Calculated properties

Formula; Symmetry; System; Theory; Height above the unrelaxed step edge [Å]; Offset from the unrelaxed step edge towards the lower terrace [Å]; Shortest Cl-Rh distance [Å]
Rh; Fm-3m; adsorbed atomic Cl on the (111) surface, unreconstructed, with the B step (close-packed, with a triangular microfacet), on the vicinal (332) surface with terraces 12.3 Å wide, one Cl per 8.0 Å of step, with Cl at the step, bonded to 1 Rh of the step's edge; GGA-PBEsol; 1.85; 1.06; 2.22